First-principles data

Formula & Symmetry & Case & Method & Remark & Result \\
\hline
gallium nitride & - & manganese dopant on a gallium site adjacent to a phosphorus dopant on a nitrogen site, in its lowest form at each charge & DD-r2SCAN & not checked against measurements & relaxation volume for q = +1, EF at the VBM 12.7 Å^3; relaxation volume in charge state +1 with the Fermi level at the conduction band minimum 18.8 Å^3; ∂E^f/∂ε_biax, (001) plane, tensile ε > 0, q = +1, EF = VBM -352 meV/%; strain sensitivity of the defect formation energy under [100] uniaxial tensile stress, signed minimum over orientations (q = +1, Fermi level at VBM) -166 meV/%; strain coefficient of the formation energy (tension positive) for uniaxial loading along [100] with free lateral relaxation, most positive over orientations, charge +1, Fermi level at EV -95 meV/% \\
corundum (alumina) & - & calcium dopant on an aluminum site adjacent to a silicon dopant on an aluminum site, in its lowest form at each charge & HSE06 & not checked against measurements & relaxation volume for q = -2, EF at the VBM 22.1 Å^3; relaxation volume in charge state -2 with the Fermi level at the conduction band minimum 5.7 Å^3; ∂E^f/∂ε_biax, (001) plane, tensile ε > 0, q = -2, EF = VBM -850 meV/%; strain sensitivity of the defect formation energy under [100] uniaxial tensile stress, signed minimum over orientations (q = -2, Fermi level at VBM) -324 meV/%; strain coefficient of the formation energy (tension positive) for uniaxial loading along [100] with free lateral relaxation, most positive over orientations, charge -2, Fermi level at EV -281 meV/% \\
zinc oxide & - & osmium dopant on a zinc site, in its lowest form at each charge & DD-r2SCAN & not checked against measurements & relaxation volume for q = +3, EF at the VBM 16.9 Å^3; relaxation volume in charge state +3 with the Fermi level at the conduction band minimum 24.3 Å^3; ∂E^f/∂ε_biax, (001) plane, tensile ε > 0, q = +3, EF = VBM -266 meV/%; strain sensitivity of the defect formation energy under [100] uniaxial tensile stress, signed minimum over orientations (q = +3, Fermi level at VBM) -74 meV/%; strain coefficient of the formation energy (tension positive) for uniaxial loading along [100] with free lateral relaxation, most positive over orientations, charge +3, Fermi level at EV -70 meV/% \\
α-quartz GeO2 & P3121 & interstitial Co, in the lowest form on its migration path & PBEsol & a rival form or path lies close; not checked against measurements & relaxation volume for q = +2, EF at the VBM 7.8 Å^3; relaxation volume in charge state +2 with the Fermi level at the conduction band minimum 17.8 Å^3 \\
4H-SiC & P63mc & vacancy of C next to a vacancy of Si, in its lowest form at each charge & r2SCAN & the spin is unsure; not checked against measurements & defect relaxation volume for q = 0 -1.0 Å^3; strain derivative of the formation energy in charge state 0 under tensile biaxial strain in the (001) plane 3 meV/%; strain derivative of the defect formation energy for uniaxial stress along [100] (tensile strain positive), charge state 0, minimum over defect orientations -24 meV/%; strain sensitivity of the defect formation energy under [100] uniaxial tensile stress, signed maximum over orientations (q = 0) 52 meV/% \\
cubic vanadium carbide & Fm-3m & bound B–vacancy pair, with the vacancy on the C site,, B next to 6 V & r2SCAN & run without spin, though r2SCAN would give the crystal moments; rough, from a coarse k-mesh & relaxation volume 1.4 Å^3 \\
hexagonal lanthanum oxide & P-3m1 & hafnium dopant on a lanthanum site adjacent to a nitrogen dopant on an oxygen site, in its lowest form at each charge & r2SCAN & not checked against measurements & relaxation volume for q = +3, EF at the VBM 3.8 Å^3; relaxation volume in charge state +3 with the Fermi level at the conduction band minimum 4.7 Å^3 \\
bixbyite indium oxide & - & germanium dopant on an indium site adjacent to a nitrogen dopant on an oxygen site, in its lowest form at each charge & r2SCAN & not checked against measurements & defect relaxation volume for q = 0 -8.7 Å^3; min. slope of formation energy vs. (001) biaxial tensile strain across orientational variants of the defect, charge 0 90 meV/%; maximum dE_f/dε over defect orientations for biaxial tensile strain in the (001) plane, charge state 0 96 meV/%; strain derivative of the defect formation energy for uniaxial stress along [110] (tensile strain positive), charge state 0, minimum over defect orientations 15 meV/%; strain sensitivity of the defect formation energy under [110] uniaxial tensile stress, signed maximum over orientations (q = 0) 46 meV/% \\
zinc-blende GaAs & F-43m & interstitial Ta, in its lowest form at each charge & r2SCAN & - & defect relaxation volume for q = 0 13.7 Å^3; strain derivative of the formation energy in charge state 0 under tensile biaxial strain in the (001) plane -71 meV/%; strain derivative of the defect formation energy for uniaxial stress along [110] (tensile strain positive), charge state 0, minimum over defect orientations -50 meV/%; strain sensitivity of the defect formation energy under [110] uniaxial tensile stress, signed maximum over orientations (q = 0) -20 meV/% \\
zircon-type hafnium silicate & - & titanium dopant on a hafnium site adjacent to a hafnium vacancy, in its lowest form at each charge & HSE06 & not checked against measurements & relaxation volume for q = -2, EF at the VBM 1.7 Å^3; relaxation volume in charge state -2 with the Fermi level at the conduction band minimum -6.2 Å^3; ∂E^f/∂ε_biax, (001) plane, tensile ε > 0, q = -2, EF = VBM -5 meV/%; strain sensitivity of the defect formation energy under [100] uniaxial tensile stress, signed minimum over orientations (q = -2, Fermi level at VBM) -65 meV/%; strain coefficient of the formation energy (tension positive) for uniaxial loading along [100] with free lateral relaxation, most positive over orientations, charge -2, Fermi level at EV 60 meV/% \\
c-boron arsenide & - & titanium dopant on a boron site, in its lowest form at each charge & r2SCAN & not checked against measurements & defect relaxation volume for q = 0 20.9 Å^3; min. slope of formation energy vs. (001) biaxial tensile strain across orientational variants of the defect, charge 0 -302 meV/%; maximum dE_f/dε over defect orientations for biaxial tensile strain in the (001) plane, charge state 0 -243 meV/%; strain derivative of the defect formation energy for uniaxial stress along [110] (tensile strain positive), charge state 0, minimum over defect orientations -148 meV/%; strain sensitivity of the defect formation energy under [110] uniaxial tensile stress, signed maximum over orientations (q = 0) -119 meV/% \\
sphalerite (zinc sulfide) & - & titanium dopant on a zinc site, in its lowest form at each charge & HSE06 & not checked against measurements & relaxation volume for q = +2, EF at the VBM 13.3 Å^3; relaxation volume in charge state +2 with the Fermi level at the conduction band minimum 33.5 Å^3; ∂E^f/∂ε_biax, (001) plane, tensile ε > 0, q = +2, EF = VBM -51 meV/%; ∂E_form/∂ε for [110] uniaxial loading with free lateral relaxation, tensile strain positive, charge +2, Fermi energy at the VBM -26 meV/% \\
monoclinic gallium oxide & - & lithium dopant on a gallium site adjacent to a titanium dopant on a gallium site, in its lowest form at each charge & HSE06 & not checked against measurements & relaxation volume for q = -1, EF at the VBM 3.8 Å^3; relaxation volume in charge state -1 with the Fermi level at the conduction band minimum -3.6 Å^3; ∂E^f/∂ε_biax, (001) plane, tensile ε > 0, q = -1, EF = VBM -57 meV/%; ∂E_form/∂ε for [100] uniaxial loading with free lateral relaxation, tensile strain positive, charge -1, Fermi energy at the VBM -16 meV/% \\
cubic carbon & Fd-3m & substitutional aluminum adjacent to substitutional tin, in its lowest form at each charge & DD-r2SCAN & - & defect relaxation volume for q = 0 23.8 Å^3; min. slope of formation energy vs. (001) biaxial tensile strain across orientational variants of the defect, charge 0 -1298 meV/%; maximum dE_f/dε over defect orientations for biaxial tensile strain in the (001) plane, charge state 0 -1138 meV/%; strain derivative of the defect formation energy for uniaxial stress along [110] (tensile strain positive), charge state 0, minimum over defect orientations -670 meV/%; strain sensitivity of the defect formation energy under [110] uniaxial tensile stress, signed maximum over orientations (q = 0) -456 meV/% \\
aluminum nitride & - & hafnium dopant on an aluminum site adjacent to a hafnium dopant on an aluminum site, in its lowest form at each charge & DD-r2SCAN & the spin is unsure; not checked against measurements & defect relaxation volume for q = 0 17.8 Å^3; strain derivative of the formation energy in charge state 0 under tensile biaxial strain in the (001) plane -493 meV/%; strain derivative of the defect formation energy for uniaxial stress along [100] (tensile strain positive), charge state 0, minimum over defect orientations -202 meV/%; strain sensitivity of the defect formation energy under [100] uniaxial tensile stress, signed maximum over orientations (q = 0) -123 meV/% \\
CoSi & P213 & P trapped at a vacancy of Co, P next to 6 Co and 4 Si, one Si atom moved from its own site to a site of Co & r2SCAN & rough, from a coarse k-mesh & relaxation volume 5.3 Å^3 \\
Zr2Si & I4/mcm & rearranged defect that began as C on Zr's site & r2SCAN & a host atom left its site as it relaxed & defect relaxation volume (192-site supercell) -9.1 Å^3; minimum interatomic distance between the defect atom and Si 1.89 Å; C distance from the center of its starting site 1.37 Å \\
wurtzite beryllium oxide & P6_3mc & beryllium divacancy, in its lowest form at each charge & HSE06 & not checked against measurements & relaxation volume for q = -2, EF at the VBM 7.2 Å^3; relaxation volume in charge state -2 with the Fermi level at the conduction band minimum -8.9 Å^3; ∂E^f/∂ε_biax, (001) plane, tensile ε > 0, q = -2, EF = VBM -243 meV/%; strain sensitivity of the defect formation energy under [100] uniaxial tensile stress, signed minimum over orientations (q = -2, Fermi level at VBM) -99 meV/%; strain coefficient of the formation energy (tension positive) for uniaxial loading along [100] with free lateral relaxation, most positive over orientations, charge -2, Fermi level at EV -84 meV/% \\
rhombohedral perovskite lanthanum aluminate & - & argon interstitial, in the lowest form on its migration path & r2SCAN & rough, as the host's stress is far from linear; a rival form or path lies close; not checked against measurements & defect relaxation volume for q = 0 28.4 Å^3 \\
monoclinic hafnium oxide & - & indium dopant on a hafnium site adjacent to an oxygen vacancy, in its lowest form at each charge & DD-r2SCAN & not checked against measurements & relaxation volume for q = -1, EF at the VBM 1.3 Å^3; relaxation volume in charge state -1 with the Fermi level at the conduction band minimum 0.0 Å^3; ∂E^f/∂ε_biax, (001) plane, tensile ε > 0, q = -1, EF = VBM -3 meV/%; ∂E_form/∂ε for [100] uniaxial loading with free lateral relaxation, tensile strain positive, charge -1, Fermi energy at the VBM -17 meV/% \\
diamond cubic Si & Fd-3m & Au on Si's site next to Sn on Si's site, in its lowest form at each charge & HSE06 & the spin is unsure & defect relaxation volume for q = 0 13.8 Å^3; min. slope of formation energy vs. (001) biaxial tensile strain across orientational variants of the defect, charge 0 -168 meV/%; maximum dE_f/dε over defect orientations for biaxial tensile strain in the (001) plane, charge state 0 -76 meV/%; strain derivative of the defect formation energy for uniaxial stress along [110] (tensile strain positive), charge state 0, minimum over defect orientations -150 meV/%; strain sensitivity of the defect formation energy under [110] uniaxial tensile stress, signed maximum over orientations (q = 0) -2 meV/% \\
tetragonal tungsten disilicide & I4/mmm & fluorine interstitial, most stable site, F next to 1 Si and 1 W & r2SCAN & rough, from a coarse k-mesh & relaxation volume 16.6 Å^3 \\
anatase (titanium dioxide) & - & argon interstitial, in the lowest form on its migration path & PBEsol & a rival form or path lies close; not checked against measurements & defect relaxation volume for q = 0 9.8 Å^3 \\
monoclinic zirconia & - & tantalum dopant on a zirconium site adjacent to an yttrium dopant on a zirconium site, in its lowest form at each charge & HSE06 & not checked against measurements & relaxation volume for q = -1, EF at the VBM 3.7 Å^3; relaxation volume in charge state -1 with the Fermi level at the conduction band minimum 4.3 Å^3 \\
NiSi & Pnma & interstitial O, another low site, O next to 2 Si and 1 Ni, 1.32 Å from the nearest ideal Si site & r2SCAN & rough, from a coarse k-mesh & relaxation volume 11.9 Å^3 \\
fluorite calcium fluoride & - & sodium dopant on a calcium site adjacent to the hydrogen interstitial, in its lowest form at each charge & DD-r2SCAN & not checked against measurements & relaxation volume for q = +1, EF at the VBM 6.0 Å^3; relaxation volume in charge state +1 with the Fermi level at the conduction band minimum 17.4 Å^3 \\
ordered Hf0.5Zr0.5O2 & Pc & carbon dopant on an oxygen site adjacent to a strontium dopant on a hafnium site, an ordered alloy, in its lowest form at each charge & r2SCAN & not checked against measurements & relaxation volume for q = -1, EF at the VBM 17.1 Å^3; relaxation volume in charge state -1 with the Fermi level at the conduction band minimum 15.0 Å^3 \\
cubic yttrium oxide & Ia-3 & calcium dopant on an yttrium site adjacent to an oxygen vacancy, in its lowest form at each charge & r2SCAN & not checked against measurements & defect relaxation volume for q = 0 2.3 Å^3 \\
alpha-quartz SiO2 & P3221 & Ge on Si's site next to a vacancy of Si, in its lowest form at each charge & DD-r2SCAN & depends on the cell's size; not checked against measurements & relaxation volume for q = -1, EF at the VBM -45.1 Å^3; relaxation volume in charge state -1 with the Fermi level at the conduction band minimum -65.7 Å^3 \\
PtAl2 & Fm-3m & B trapped at a vacancy of Pt, B next to 8 Al & r2SCAN & rough, from a coarse k-mesh & relaxation volume -12.5 Å^3 \\
aluminum arsenide & - & bromine interstitial, in the lowest form on its migration path & PBEsol & not checked against measurements & relaxation volume for q = +1, EF at the VBM 24.8 Å^3; relaxation volume in charge state +1 with the Fermi level at the conduction band minimum 21.1 Å^3 \\
gallium antimonide & - & zinc dopant on a gallium site adjacent to the hydrogen interstitial, in its lowest form at each charge & DD-r2SCAN & not checked against measurements & defect relaxation volume for q = 0 10.9 Å^3; strain derivative of the formation energy in charge state 0 under tensile biaxial strain in the (001) plane -43 meV/%; strain derivative of the defect formation energy for uniaxial stress along [110] (tensile strain positive), charge state 0, minimum over defect orientations -25 meV/%; strain sensitivity of the defect formation energy under [110] uniaxial tensile stress, signed maximum over orientations (q = 0) -17 meV/% \\